First-principles data

I2 P1 Pb1 Sc1 (P-6m2, #187)
functional: LDA
formation energy: -0.61 eV/atom

Tl3AsSe3 (thallium arsenic selenide) (R3m, #160)
functional: GW (G0W0@PBE)
calculated band gap: 1.38 eV
measured: band gap 1.3 eV

ordered GaP0.875As0.125 (R3, #146), biaxially strained by +1% in the (0001) plane
functional: GGA-PBEsol
energy relative to the unstrained cell: 1.780 meV/atom
mean in-plane stress, positive in tension: 1.663 GPa

Nb1 S7 Se1 Ta3 (P3m1, #156), biaxially strained by -1.5% in the (0001) plane
functional: PBE+D3(BJ)
volume: 18.3 Å³/atom